Computed values

We ran DFT-HSE06 on the (010) facet of magnesium orthogermanate (Pbam, orthorhombic) (4.5 Å slab) and found that its ionization potential is 6.82 eV.
When Ag1 Co1 Y2 (P4/mmm, tetragonal) is calculated with PBEsol+DMFT, the largest lasting moment of a d shell in the paramagnet is 0.501 μB and the largest instantaneous moment of a d shell is 1.504 μB.
We ran DFT-r2SCAN on B2 Mg2 Rh5 V1 (P4/mbm, tetragonal) and found that its lattice constant a is 9.381 Å and its lattice constant c is 2.888 Å.
When Cs_K in Al1 Cl6 Fr2 K1 (Fm-3m, cubic) (1 out of 4) is calculated with DFT-r2SCAN, the lattice constant a is 10.82 Å, the mean distance from the doped site to its 6 nearest neighbours is 3.137 Å and the change in volume per atom is 3.417 %.
When P_Se (site 5 of 5) in Ga8 Se5 Te3 (P3m1, trigonal) (6.67% P doping) is calculated with r²SCAN+D3(BJ) (remark: doubtful: the moment doesn't fit the electron count, so bands are partly filled on this k-mesh), the net spin moment of the cell is 0.582 μB and the largest spin moment on one atom is 0.091 μB.
When the (100) facet of Au1 Mn1 O3 (P2_1/m, monoclinic) (8.9 Å slab) is calculated with r²SCAN+rVV10 (remark: not the ground state), the work function is 6.82 eV.
When C1 Lu4 S3 (Cmmm, orthorhombic) is calculated with PET-OMAD-S (machine-learned potential), the shear modulus (Hill average) is 51.38 GPa, the Young's modulus (Hill average) is 130.9 GPa, the highest zone-centre vibration of the computed cell is 425.8 cm⁻¹, the Poisson's ratio (Hill average) is 0.274, the longitudinal speed of sound in a polycrystal is 4.201 km/s and the transverse speed of sound in a polycrystal is 2.344 km/s.
When the (101) facet of Co4 Ir1 (I4/mmm, tetragonal) (7.6 Å slab) is calculated with PBEsol+DMFT, the largest lasting moment of a d shell in the paramagnet is 1.369 μB, the largest instantaneous moment of a d shell is 1.805 μB and the mass enhancement of the quasiparticles is 2.623.
We ran DFT-HSE06 on cesium hexafluorosilicate (Fm-3m, cubic) and found that its calculated widest gap near the Fermi level is 9.096 eV and its calculated gap between filled and empty levels is 9.096 eV.
We ran DFT-r2SCAN on As1 Pd2 Te1 (P2_1/c, monoclinic) and found that its density of states within about 0.4 eV of the Fermi level is 0.450 states/eV per atom.
We ran optB88-vdW on a (11-20) film of BaNiF6 (about 11 Å thick, with Cl for the outermost F) and found that its density of states within about 0.2 eV of the Fermi level is 0.318 states/eV per atom, its spin polarisation near the Fermi level is 76.81 % and its largest spin moment on one atom is 0.839 μB.
We ran DFT-r2SCAN on the (100) surface of Zn2AlNO2 (Cmc21) (14.2 Å film) and found that its ionization potential is 5.79 eV.
We ran DFT-HSE06 on Zn substituting for Cd (site 2 of 3) in ScCd3InO6 (R3m) (1 in 12) and found that its calculated widest gap near the Fermi level is 1.892 eV and its calculated gap between filled and empty levels is 1.892 eV.
We ran DFT-r2SCAN on N1 Sb2 Sr4 (I4/mmm, tetragonal) and found that its density of states within about 0.2 eV of the Fermi level is 0.611 states/eV per atom.
When a (001)-oriented slab of Au1 Pd3 Sn1 (thickness t ≈ 9 Å (ordered-cell indices), Sb substitution at the outermost Sn sites) is calculated with DFT-r2SCAN, the work function is 4.93 eV.
We ran optPBE-vdW on Se1 Te7 Zn8 (Pmm2, orthorhombic) and found that its formation energy is -0.49 eV per atom.